First-principles data

- amorphous InGaZnO4 (cooled at 270 K/ps), O atom (neighbours Ga at 1.85 Å (which has 5 O), In at 2.09 Å (6 O), In at 2.11 Å (5 O); 2.78 Å from the defect) at an O vacancy holding two H (charge 0; as two H on metals; the missing O was bonded to 2 In and 2 Zn; nearest metals Zn at 1.8 Å, Zn at 2.0 Å, In at 2.2 Å, Ga at 3.4 Å and Ga at 3.5 Å): HSE06 ΔSCF on r2SCAN geometries (remark: not checked against measurements; a learned potential made the glass; includes a lasting rearrangement of the glass) ΔBE(O 1s) relative to the O mean in the defect-free film -0.78 eV
- amorphous oxide with a metal composition of In:Ga:Zn = 4:2:3, In atom (neighbours O at 2.16, 2.17, 2.20, 2.25 and 2.26 Å; H at 1.86 Å; nearest metal In at 3.16 Å; 1.86 Å from the defect) at interstitial H (charge -1; as H on metal; nearest metals In at 1.9 Å, In at 2.1 Å, In at 3.0 Å, Zn at 3.3 Å and Ga at 3.6 Å): LAK on r2SCAN geometries (remark: such values missed their lab check, which had only other elements; a learned potential made the glass; usually not the lowest form at this charge; the sign means little, as η is near 1) indium-115 quadrupolar coupling C_Q 87 MHz, asymmetry parameter η of the electric field gradient tensor 0.97
- (100) 180° DW in polar Pca21-phase Hf0.75Zr0.25O2, with the tetragonal pattern kept and the polar layers in register, cations ordered with one Zr in each 12-atom cell: r2SCAN+rVV10 (remark: not checked against measurements) theoretical electronic band gap (of a single domain, on the supercell's k-mesh) 4.7 eV, theoretical electronic band gap (with the walls, on the supercell's k-mesh) 4.5 eV, ΔEv (relative to single domain) 0.11 eV, conduction band edge energy referenced to the single-domain conduction band edge -0.13 eV
- bare RuAl (110) substrate, surface Al atom (bonded to 6 Ru and 3 Al, and to Cl of the adsorbate; level with the adsorbate-free surface's top heavy atom) beside reacted SiHCl3 (split into Cl2Si (on Ru), H (on Ru) and Cl (on Al and Ru)), coverage = 1.00/nm2: r2SCAN ΔSCF on r2SCAN+rVV10 geometries (remark: its lab check passed, but had no case like this; other products may be lower) Al 2p3/2 binding energy shift relative to the substrate peak 0.66 eV, initial-state contribution to the Al 2p3/2 core-level shift relative to the substrate peak 0.79 eV, final-state contribution to the Al 2p3/2 core-level shift relative to the substrate peak -0.13 eV
- W(110) + 3.5 Cl nm⁻² (terrace), etch step *WOCl3 + *Cl → WOCl4(g) (the W is an adatom, and takes Cl from the terrace), 1.13 nm² surface cell: r2SCAN+rVV10 (remark: not checked against measurements; the initial surface has a lower form) reaction energy with the separated products as the final state 5.94 eV
- first transition state in the aqueous cleavage of the Si-Si bond of SiH2(OH)-SiH2BH3⁻ (a cluster model of boron-doped silicon) by HF, 3 further explicit waters, etchant at 1 mol/L, associative path; at this point: Si-F forms and 2 H transfers: ωB97M-V/SMD//B3LYP-D4 Si-Si Wiberg bond order (bond to the leaving group) 0.96, IAO net charge q(Si) of the central atom 0.82 e, IAO partial charge of the leaving silicon atom 0.30 e, forming-bond Si–F Wiberg index 0.21
- wz-AlN, stress-free, uniform polarization reversal through the layered hexagonal structure: DFT-r2SCAN (remark: the same calculation in r2SCAN+rVV10 missed its lab check; real films switch at far lower fields) intrinsic Ec from the steepest slope of the path (forward) 32.8 MV/cm, intrinsic coercive field from the maximum slope of the switching path, backward 32.8 MV/cm
- Ta(HBr)(NH2)* → Ta(NH2)* + HBr* on the N-terminated ε-TaN(10-11) surface: r2SCAN+rVV10//rev-vdW-DF2 (remark: this method puts whole depositions too far uphill) reaction energy with each species adsorbed separately -0.16 eV